First-principles data

SrMgZn₂HF₇ (Amm2) | HSE06 | mean bond length at the H site for 2-fold coordination: 1.920 angstrom